Computed values

| crystal | space group | functional | result |
|---|---|---|---|
| MnNi2Cl6 | C2/m | r2SCAN+U+rVV10 | hole density of states mass 5.1 m_e; effective density of valence states at 300 K 2.9e+20 per cm³; distance to the next valence band of its spin 0.04 eV |
| YSbBr6 | C2 | r2SCAN+rVV10 | hole density of states mass 3.8 m_e; effective density of valence states at 300 K 1.9e+20 per cm³; distance to the next valence band 0.78 eV |
| NbHgI6 | C2/m | r2SCAN+rVV10 | hole density of states mass 5.0 m_e; effective density of valence states at 300 K 2.8e+20 per cm³; distance to the next valence band of its spin 0.03 eV |
| BaIn2ZrCl8 | P2/m | r2SCAN+rVV10 | hole density of states mass 1.3 m_e; effective density of valence states at 300 K 3.5e+19 per cm³; distance to the next valence band 0.37 eV |
| PtSe2Cl2 | C2/m | r2SCAN+rVV10 | hole density of states mass 1.8 m_e; effective density of valence states at 300 K 5.8e+19 per cm³; distance to the next valence band 0.42 eV |
| CuSe2Br | P21/c | r2SCAN+rVV10 | hole density of states mass 3.1 m_e; effective density of valence states at 300 K 1.4e+20 per cm³; distance to the next valence band 0.00 eV |
| Bi3PS3 | P21/m | r2SCAN+rVV10 | hole density of states mass 0.47 m_e; effective density of valence states at 300 K 8e+18 per cm³; distance to the next valence band 0.18 eV |
| C4H8AgN3S | P21/m | r2SCAN+rVV10 | hole density of states mass 12 m_e; effective density of valence states at 300 K 1.1e+21 per cm³; distance to the next valence band 0.00 eV |
| TlIBr4 | C2/c | r2SCAN+rVV10 | hole density of states mass 4.9 m_e; effective density of valence states at 300 K 2.7e+20 per cm³; distance to the next valence band 0.04 eV |
| TlMgAsO4·6H2O | Pmn21 | r2SCAN+rVV10 | hole density of states mass 13 m_e; effective density of valence states at 300 K 1.2e+21 per cm³; distance to the next valence band 0.00 eV |
| AuAgCl6 | C2/m | r2SCAN+rVV10 | hole density of states mass 3.9 m_e; effective density of valence states at 300 K 1.9e+20 per cm³; distance to the next valence band 0.56 eV |
| InBiTeS2 | P21/m | r2SCAN+rVV10 | hole density of states mass 2.0 m_e; effective density of valence states at 300 K 7.1e+19 per cm³; distance to the next valence band 0.00 eV |
| SnNiF4 | C2/c | r2SCAN+U | hole density of states mass 6.6 m_e; effective density of valence states at 300 K 4.3e+20 per cm³; distance to the next valence band of its spin 0.01 eV |
| NbSe2IBr | P-1 | r2SCAN+rVV10 | hole density of states mass 3.2 m_e; effective density of valence states at 300 K 1.5e+20 per cm³; distance to the next valence band 0.69 eV |
| Sn4SF6 | Cmc21 | r2SCAN+rVV10 | hole density of states mass 1.5 m_e; effective density of valence states at 300 K 4.7e+19 per cm³; distance to the next valence band 0.50 eV |
| PaBiS4 | P2/m | r2SCAN+rVV10 | hole density of states mass 2.1 m_e; effective density of valence states at 300 K 7.4e+19 per cm³; distance to the next valence band 0.38 eV |